* diamond cubic Si (space group Fd-3m), Zn on Si's site next to Zn on Si's site, charge +1, spin 1/2, about C2h symmetry, nucleus: Si with 4 Si at 2.35 to 2.36 Å, 3.82 Å from the atom with the most spin, mean of 2 alike: PBEsol on HSE06 geometries (remark: probably depends on the cell's size; sensitive to the k-mesh) atomic spin population (Voronoi partitioning) 0.013 electrons
* zinc-blende gallium monophosphide, vacant P site, charge 0, spin 1/2, about Cs symmetry, nucleus: P with 4 Ga at 2.35 to 2.37 Å, 2.35 Å from the atom with the most spin, mean of 2 alike: DD-PBE0 on HSE06 geometries (remark: this charge is never the stable one) atomic spin population (Voronoi partitioning) 0.039 electrons